DFT results

2H-NbLiS2 / r2SCAN / electronic contribution to the dielectric constant 11.58 / lowest optical phonon frequency at Γ 59 cm^-1 / top of the phonon spectrum at Γ with the LO–TO correction applied 460 cm^-1
AcOBr in P4/nmm / PBEsol / electronic contribution to the dielectric constant 4.56 / lowest optical phonon frequency at Γ 87 cm^-1 / top of the phonon spectrum at Γ with the LO–TO correction applied 496 cm^-1 / average frequency ω_avg of the polar lattice vibrations 115 cm^-1
Na2BeCl4 (sodium tetrachloroberyllate) in Pmn21 / r2SCAN / electronic contribution to the dielectric constant 2.18 / lowest optical phonon frequency at Γ 23 cm^-1 / top of the phonon spectrum at Γ with the LO–TO correction applied 584 cm^-1
KSb5S8 in Pc / r2SCAN / electronic contribution to the dielectric constant 8.47
RbK2Ba3P3 (rubidium potassium barium phosphide) in Amm2 / r2SCAN / electronic contribution to the dielectric constant 7.06
LaBi3S6 (lanthanum bismuth sulfide) in Pmn21 / r2SCAN / electronic contribution to the dielectric constant 10.59
NaSrAs in P-62m / r2SCAN / electronic contribution to the dielectric constant 7.28
TaC2O4 in Fmmm / r2SCAN / electronic contribution to the dielectric constant 3.89
Cs3BiBr6 in P42/m / r2SCAN / electronic contribution to the dielectric constant 3.27 / lowest optical phonon frequency at Γ 20 cm^-1 / top of the phonon spectrum at Γ with the LO–TO correction applied 161 cm^-1
Na5PS4Cl2 in Amm2 / r2SCAN / electronic contribution to the dielectric constant 3.04
TeSe in P3221 / r2SCAN / electronic contribution to the dielectric constant 15.59
SrSnP2Se6 in P21 / r2SCAN / electronic contribution to the dielectric constant 7.49
Cu3NbSe4 in I-42m / r2SCAN / electronic contribution to the dielectric constant 15.40
SrAc2O4 (strontium actinium oxide) in I-42d / r2SCAN / electronic contribution to the dielectric constant 4.31 / lowest optical phonon frequency at Γ 57 cm^-1 / top of the phonon spectrum at Γ with the LO–TO correction applied 490 cm^-1 / average frequency ω_avg of the polar lattice vibrations 150 cm^-1
CuC4N3 in Cc / r2SCAN / electronic contribution to the dielectric constant 2.97 / lowest optical phonon frequency at Γ 27 cm^-1 / top of the phonon spectrum at Γ with the LO–TO correction applied 2304 cm^-1
NaI (sodium iodide) in P63/mmc / r2SCAN / electronic contribution to the dielectric constant 2.70 [experimental value: NaI (rock-salt, Fm-3m): electronic permittivity = 2.91 (square of optical refractive index)]
NaBeBr3 (sodium beryllium bromide) in C2/c / r2SCAN / electronic contribution to the dielectric constant 2.99
Al2HfO5 in P2/m / r2SCAN / electronic contribution to the dielectric constant 2.97 / lowest optical phonon frequency at Γ 132 cm^-1 / top of the phonon spectrum at Γ with the LO–TO correction applied 1193 cm^-1
NbS2ICl in C2/m / r2SCAN / electronic contribution to the dielectric constant 6.05
NaBiTi2O6 (bismuth sodium titanate) in P1 / r2SCAN / electronic contribution to the dielectric constant 5.83 / frequency of the lowest-lying optical mode 46 cm^-1 / top of the phonon spectrum at Γ with the LO–TO correction applied 891 cm^-1 / largest principal Born effective charge of Ti 8.29 e / largest principal refractive index 2.47
Na3LuF6 (sodium lutetium fluoride) in P21/m / r2SCAN / electronic contribution to the dielectric constant 2.05 / lowest optical phonon frequency at Γ 59 cm^-1 / top of the phonon spectrum at Γ with the LO–TO correction applied 486 cm^-1
VCO4 in Cmm2 / r2SCAN / electronic contribution to the dielectric constant 4.36
KNaLuF5 in P-1 / r2SCAN / electronic contribution to the dielectric constant 2.07
SbSCl (antimony sulfochloride) in Pnma / r2SCAN / electronic contribution to the dielectric constant 6.62